According to DFT (r2SCAN), Cu3POSe3 in Cm has an electron density of states mass of 0.27 m_e, an effective density of conduction states at 300 K of 3.6e+18 per cm³, a distance to the next conduction band of 0.98 eV, a hole mass of 0.66 m_e, a hole density of states mass of 0.72 m_e and an effective density of valence states at 300 K of 1.5e+19 per cm³.

At the DFT (r2SCAN) level, Rh3Tl2S2 in R-3m shows a wavelength (dip in reflectance) of 450 nm and a reflectance (dip in reflectance) of 35 %.